Calculated properties

According to HSE06, Li2AlGaTe2Se2 [P1, triclinic] (remark: doubtful: it includes the strain energy of another functional's geometry) has an energy of mixing from Li2AlGaTe4 and Li2AlGaSe4 in the Pc structure of 15.62 meV/atom.